Crystal	Space group	Case	Functional	Remark	Result
CoPt3	Pm-3m	Nb substituting for Co, 11.1% Nb	r2SCAN	-	density of states within about 0.4 eV of the Fermi level 0.778 states/eV per atom; spin polarisation near the Fermi level -14.33 %; net spin moment of the cell 24.07 μB; largest spin moment on one atom 2.255 μB
TaNi2Al2Ge	I4/mmm	-	SCAN	-	density of states within about 0.4 eV of the Fermi level 0.305 states/eV per atom
SrIrSi	P4/nmm	-	r2SCAN	-	density of states within about 0.4 eV of the Fermi level 0.454 states/eV per atom
UV₂O₆	P3̄1m	neutral O vacancy, 27-atom host supercell	HSE06	doubtful	density of states within about 0.4 eV of the Fermi level 0.031 states/eV per atom; spin polarisation near the Fermi level 100 %
TaMoS₃Se	P3m1	-	r2SCAN+D3(BJ)	-	density of states within about 0.4 eV of the Fermi level 0.341 states/eV per atom
Ca₃Ni₄Cu₄	I4̄2m	substitutional Ag impurity at the Cu site, 1 in every 12 substituted	PBEsol	-	density of states within about 0.4 eV of the Fermi level 0.711 states/eV per atom
Au₅Ag₅Sn₂	C2/m	substitutional Ga impurity at the Sn site, 1 in every 6 substituted	HSE06	-	density of states within about 0.4 eV of the Fermi level 0.245 states/eV per atom
Ni₂AuIn₂	P4/mbm	substitutional Hg impurity at the In site, 1 in every 12 substituted	PBEsol	-	density of states within about 0.4 eV of the Fermi level 0.538 states/eV per atom
eta2-AlCu	C2/m	neutral Al vacancy (next to 6 Al and 6 Cu), 30-atom host supercell	r2SCAN	-	density of states within about 0.4 eV of the Fermi level 0.225 states/eV per atom
Pt₇Cu	Fm3̄m	substitutional Ni impurity at the Pt site (next to 12 Pt), 1 in every 28 substituted	r2SCAN+rVV10	-	density of states within about 0.4 eV of the Fermi level 1.113 states/eV per atom
Sc₆Te₂Se	C2/m	-	r2SCAN+SOC	-	density of states within about 0.4 eV of the Fermi level 0.788 states/eV per atom
ZrPt₆Sn	P4/mmm	substitutional Sb impurity at the Sn site, 1 in every 4 substituted	r2SCAN+SOC	-	density of states within about 0.4 eV of the Fermi level 0.302 states/eV per atom
ZrMnZn4	F-43m	neutral Mn vacancy, 24-atom cell	HSE06	-	density of states within about 0.4 eV of the Fermi level 0.453 states/eV per atom; spin polarisation near the Fermi level -21.69 %; largest spin moment on one atom 4.071 μB
BaZn₂Sb₂	I4/mmm	substitutional Te impurity at the Sb site, 1 in every 10 substituted	r2SCAN+SOC	-	density of states within about 0.4 eV of the Fermi level 0.145 states/eV per atom
Mg4PbP2As2	P4/mmm	-	LDA	-	density of states within about 0.4 eV of the Fermi level 0.493 states/eV per atom
La₄Pt₃Ni	Pmm2	substitutional Pd impurity at the Ni site, 1 in every 4 substituted	HSE06	-	density of states within about 0.4 eV of the Fermi level 0.636 states/eV per atom
NbMo₂ReS₈	Pmm2	-	MS-PBEl	-	density of states within about 0.4 eV of the Fermi level 0.369 states/eV per atom
MgTiCu4In2	P4/mmm	V substituting for Ti, 1 in 4	r2SCAN	-	density of states within about 0.4 eV of the Fermi level 0.354 states/eV per atom
Pt2Si	I4/mmm	Re substituting for Pt, 1 in 16	SOGGA11	-	density of states within about 0.4 eV of the Fermi level 0.264 states/eV per atom
CoPd₆Sb	P4/mmm	-	SOGGA11	-	density of states within about 0.4 eV of the Fermi level 1.133 states/eV per atom; spin polarisation near the Fermi level -43.32 %; largest spin moment on one atom 2.141 μB
MgRh₂	Fd3̄m	substitutional Pb impurity at the Mg site, with 12.5% lead	r2SCAN	-	density of states within about 0.4 eV of the Fermi level 0.970 states/eV per atom
SrCaAuAl	Amm2	neutral interstitial Ca, 24-atom host supercell	HISS	-	density of states within about 0.4 eV of the Fermi level 0.445 states/eV per atom
HfZr₂SeSTe₄	Cm	-	optPBE-vdW	-	density of states within about 0.4 eV of the Fermi level 0.278 states/eV per atom; energy of mixing from HfZr2Se2Te4 and HfZr2S2Te4 in the Cm structure 0.987 meV/atom
Au₅Cu₇	C2/m	neutral Au vacancy (next to 5 Au and 7 Cu), 36-atom host supercell	LDA	-	density of states within about 0.4 eV of the Fermi level 0.295 states/eV per atom